Calculated properties

amorphous InGaZnO4, O atom (bonded to 1 In, 2 Ga and 1 Zn; 3.53 Å from the defect) at an O vacancy holding one H (charge +1; as H on metal; the missing O was bonded to 1 In, 1 Ga and 1 Zn; nearest metals Ga at 1.7 Å, Zn at 2.1 Å, In at 2.3 Å, Zn at 2.8 Å and Zn at 3.0 Å); r2SCAN (remark: not checked against measurements; a learned potential made the glass; without the cell's charged background, about 0.2 eV higher per unit of positive charge; with the core hole its sign may differ); ΔE_B(O 1s, initial state) with respect to the pristine-film O average -0.11 eV; change in the atom's initial-state O 1s binding energy on introducing the defect 0.15 eV